monoclinic Al2Te3 (Cc), (10-1) slab; band alignment in G0W0 (on r2SCAN's bands); E_vac − E_VBM at the G0W0 level 6.37 eV; EA (G0W0, most stable surface) 3.80 eV
tetragonal SrPd2Zn2 (I4/mmm), (112) slab; r2SCAN; electron work function 3.5 eV
CsCl-type FeCo; r2SCAN; weighted surface energy of the Wulff shape 2.782 J/m²; particle flatness (Wulff model) 1; elongation ratio of the Wulff shape 1; degree of sphericity of the equilibrium crystal habit 0.96; E_f of a 5 nm nanoparticle 0.028 eV per atom
Ti3GaC (Cmcm), interstitial B; r2SCAN; B binding energy (one added atom) -1.02 eV; volume occupied by a single inserted B atom 8.5 Å3; Δμ_tot of the cell upon incorporation of a single B atom 0.00 μB